MgCuAl (P-62m) | optB86b-vdW | volume: 16.3 Å³ per atom
Cs2Sr2PBi (No. 99), +3% (100) biaxial strain, out-of-plane dimension fixed | PBEsol (remark: without LO-TO splitting) | highest zone-center phonon: 180 cm⁻¹
InB4PSb4 (No. 82) | PET-MAD-S 1.6 (machine-learned potential) | shear modulus (Hill average): 64.47 GPa | Young's modulus (Hill average): 156.4 GPa | elastic constant C11: 160.2 GPa | elastic constant C12: 50.10 GPa | elastic constant C13: 58.03 GPa | elastic constant C33: 164.1 GPa
NbReSe2Te2 (P3m1) | BEEF-vdW | magnetic moment: 0.02 μB per atom
AlCuPt2Co2 (No. 99) | PBEsol | calculated band gap: 0.00 eV
Eu2NiPdZn2Al4 (Amm2) | PBEsol | magnetic moment: 1.37 μB per atom
Y2RuCo3 (R-3m), on the lattice of Sc2RuCo3 | HISS | density of states within about 0.2 eV of the Fermi level: 0.415 states/eV per atom | spin polarisation near the Fermi level: -42.89 % | largest spin moment on one atom: 1.838 μB
Al4O4I3Br (No. 8) | HSE06+D3(BJ) | lowest optical phonon at the zone centre (negative if imaginary): -53.11 cm⁻¹
MoW3S3Se5 (No. 156), +2% (0001) biaxial strain, out-of-plane dimension fixed | HISS | calculated smallest direct gap: 0.987 eV
Ga2Mg2CaN4 (No. 8) | evGW@r2SCAN | calculated smallest direct gap: 3.237 eV
Zr3Lu (No. 123) | WC | density of states within about 0.2 eV of the Fermi level: 1.512 states/eV per atom | mean Fermi velocity: 2.516 10⁵ m/s
Zr2CN (Pmmn) | r2SCAN | electron-phonon coupling constant λ: 0.397 | electrons' mean free path at 300 K: 10.33 nm
AlCuNi2 (No. 123) | HSE06 | lowest optical phonon at the zone centre (negative if imaginary): 168.3 cm⁻¹
NiAs-type SnAu, +0.5% uniaxial strain parallel to [11-20] | PET-OMat-S (machine-learned potential) | energy relative to the unstrained cell: 0.091 meV/atom | uniaxial stress, positive in tension: 0.232 GPa
AlSr2AsO6 (No. 225) | HSE06 (remark: without LO-TO splitting) | highest zone-center phonon: 818 cm⁻¹
Ba4PCl5 (No. 71) | MACE-MPA-0 (machine-learned potential) (remark: without LO-TO splitting) | highest zone-center phonon: 212 cm⁻¹
AlAgSe2 (No. 115), biaxial ε_∥ = +1.5%, (001) plane | PET-OMAD-S (machine-learned potential) | energy relative to the unstrained cell: 1.838 meV/atom | mean in-plane stress, positive in tension: 0.833 GPa
PtPdTl (C2/m) | optB86b-vdW | density of states within about 0.2 eV of the Fermi level: 0.336 states/eV per atom
L10 FeNi (No. 123), biaxial ε_∥ = +1%, (110) plane | HSE06 (remark: doubtful: it relaxed to a cell whose proportions differ from the given one's by over 8%) | calculated band gap: 0.00 eV
Na2Cs2OIBr (No. 107) | r2SCAN+D3(BJ)-ATM | volume: 31.9 Å³ per atom
BaIr2Si2 (I4/mmm), on the lattice of BaCo2Si2 | PBEsol | mean distance to the nearest neighbour: 2.507 Å | mean distance from the Ir site to its 4 nearest neighbours: 2.329 Å
KGeP (No. 156) | vdW-DF3-opt1 | calculated band gap: 0.72 eV
CaIrSn (P4/nmm), at 6 GPa | PBEsol | density of states within about 0.2 eV of the Fermi level: 0.468 states/eV per atom
PtAl4Ga (P4/mmm) | PBEsol | resistivity times mean free path, ρλ (in the basal plane): 13.95 10⁻¹⁶ Ω m² | resistivity times mean free path, ρλ (along c): 18.99 10⁻¹⁶ Ω m² | Poisson's ratio (Hill average): 0.309 | longitudinal speed of sound in a polycrystal: 5.250 km/s | transverse speed of sound in a polycrystal: 2.758 km/s | elastic Debye temperature: 353.1 K